We ran r²SCAN on Y9Al3SO2 (P-3m1) (uniaxially strained by +1.5% along [0001]) and found that its calculated band gap E_g is 0.0 eV.
We ran rev-vdW-DF2 on Zr3W3C5 (Cm) (biaxial ε_∥ = +1%, (001) plane) and found that its volume per atom is 13 Å³/atom.
We ran vdW-DF2 on C2H3As (Cmc21) and found that its effective mass of electrons is 1.49 m0.
We ran GGA-PBEsol on ordered Ta0.5Nb0.5Te4 (P422) and found that its formation energy per atom is -0.3 eV atom⁻¹.
We ran HSE on Mn2CrTe6 (C2/m) (on the lattice of V2CrTe6) and found that its largest atomic spin magnetic moment is 3.893 μB.
When KCrF2Cl2 (P4/mmm) is calculated with r²SCAN (remark: not the ground state), the formation energy per atom is -2.4 eV atom⁻¹.
We ran GGA-PBEsol on Au2CuIn4 (R-3m) and found that its DOS near E_F (about ±0.2 eV) is 0.382 states/eV per atom.
When RuPt (P4/mmm) (applied [001]–[100] shear of +2.25%) is calculated with HSE, the calculated band gap E_g is 0.0 eV.